Compound	Space group	Case	Method	Remark	Result
Ga2AlPAs2	P3m1	+0.75% biaxial strain in the (0001) plane	GFN1-xTB (tight binding)	-	volume 23.1 Å³/atom
W2Mo2S7Se	No. 156	(0001) in-plane biaxial strain of -1.5%	PET-OMAD-S+D3(BJ) (machine-learned potential)	-	energy relative to the unstrained cell 7.313 meV/atom; mean in-plane stress, positive in tension -4.816 GPa
SnAu2InSb2	No. 115	-	PET-OMat-S (machine-learned potential)	doubtful: the cell is unstable against strain in DFT	elastic constant C44 5.24 GPa; Poisson's ratio (Hill average) 0.440; longitudinal speed of sound in a polycrystal 2.902 km/s; transverse speed of sound in a polycrystal 0.947 km/s; elastic Debye temperature 107.9 K
HgTe	F-43m	-1.2% biaxial strain in the (001) plane	LAK	-	energy relative to the unstrained cell 0.913 meV/atom; mean in-plane stress, positive in tension -0.427 GPa
TiAs (titanium arsenide)	No. 187	(0001) in-plane biaxial strain of -3%	WC	-	density of states within about 0.2 eV of the Fermi level 0.790 states/eV per atom; mean Fermi velocity 2.588 10⁵ m/s; spin polarisation near the Fermi level -22.13 %; largest spin moment on one atom 0.455 μB
InFeVBr6	No. 149	-	HSE06	not the ground state	net magnetic moment 0.89 μB/atom
Li2BaSbP	No. 107	in the unit cell of Li2BaAsP	PBEsol	-	computed band gap 0.00 eV
IrPd	P4/mmm	-	N12	-	volume 14.4 Å³/atom